Within DFT (r2SCAN), Sc3ZrC3O in Pm-3m, No. 221 is found to have a mass per unit volume of 4.65 g/cm³, an energy above the lowest-energy combination of other phases of 36 meV/atom, an atomisation energy per atom of 6.87 eV per atom and a DOS at the Fermi level of 0.26 per eV per atom.